Crystal  Symmetry  Method  Result
MgCd3Te4  P-43m  r2SCAN+rVV10  dimensionless Fröhlich parameter α (electrons) 0.39; Eb of the large electron polaron 8.6 meV; effective mass of the large electron polaron 0.131 mₑ; Fröhlich polaron coupling constant αh of valence-band holes 0.91; Fröhlich polaron binding energy for holes 20.1 meV; hole large-polaron effective mass 0.833 mₑ
HAs3O6  P21/c  r2SCAN  dimensionless Fröhlich parameter α (electrons) 3.49; Eb of the large electron polaron 236.2 meV; effective mass of the large electron polaron 3.842 mₑ; electronic dielectric constant used for the polaron calculation 3.17; ε_static (polaron model input) 7.5; ⟨ħω_LO⟩ 63 meV